[r2SCAN+D3(BJ)-ATM] NaLa2TaS4O2 (P1) (remark: doubtful: it includes the strain energy of another functional's geometry): energy of mixing from NaLa2TaO6 and NaLa2TaS6 in the R3 structure = -56.48 meV/atom